Computed values

(100)-oriented tetragonal Ba1 Cu1 Sn3 surface [I4mm], t_film = 9.8 Å
functional: PBEsol
surface formation energy: 0.6 J/m²

(100)-oriented monoclinic Ba3 Ga2 Pt7 surface [C2/m], t_film = 13.8 Å
functional: rev-vdW-DF2
remark: doubtful: it includes the strain energy of another functional's geometry
surface formation energy: 1.1 J/m²

Nb [Fd-3m], (111) surface, 15.4 Å film
functional: r²SCAN+SOC
surface formation energy: 2.5 J/m²
measured: Nb (Im-3m): mean surface energy = 2.1 J/m² (high temperature, printed temperature unit doubtful)

HfTiTe4 [Imma], (110) surface, 11.0 Å film
functional: PBEsol
surface formation energy: 0.4 J/m²

La2PdNiCu [P21/m], (010) surface, 6.2 Å film
functional: PET-OMat-S (machine-learned potential)
surface formation energy: 0.9 J/m²

(11-20)-oriented hexagonal Co1 Cu3 surface [P-6m2], t_film = 3.7 Å
functional: r2SCAN
surface formation energy: 2.0 J/m²

(110)-oriented cubic As1 Cd1 Na1 surface [F-43m], t_film = 18.4 Å
functional: HSE06
remark: doubtful: it includes the strain energy of another functional's geometry
surface formation energy: 0.4 J/m²

(100)-oriented tetragonal Al1 N1 Ti1 surface [I-4m2], t_film = 8.3 Å
functional: rMS-RPBEl
remark: doubtful: it includes the strain energy of another functional's geometry
surface formation energy: 1.0 J/m²

(11-20)-oriented rhombohedral Ni4 Sn2 Y1 Zn1 surface [R-3m], t_film = 8.4 Å
functional: r²SCAN+rVV10
surface formation energy: 1.6 J/m²

(100)-oriented tetragonal Mg4 Ni1 Rh1 surface [I422], t_film = 12.4 Å
functional: r²SCAN+rVV10
surface formation energy: 1.6 J/m²

(100)-oriented tetragonal Br2 Cs1 F2 Rb1 surface [I4mm], t_film = 4.2 Å
functional: HSE06
surface formation energy: 0.2 J/m²

(010)-oriented monoclinic Mg1 Te4 Y2 surface [C2/m], t_film = 4.3 Å
functional: HSE06
surface formation energy: 0.3 J/m²